First-principles data

| Compound | Symmetry | System | experiment | Theory | Electron affinity [eV] |
|---|---|---|---|---|---|
| ordered In₀.₅Al₀.₅P₀.₅Sb₀.₅ | P3m1 | (112̄0) slab, 10.6 Å thick film | - | PBEsol | 4.02 |
| ZnO | Pnma | (001) slab, 13.0 Å thick film | ZnO (hexagonal, P63mc): electron affinity = 4.57 eV | PBEsol | 4.51 |
| InAl2NAs2 | Cm | (010) surface, 3.7 Å film | - | r2SCAN | 3.74 |
| CuRuBr6 | C2/m | sheet, 2 layers | - | mBEEF | 6.38 |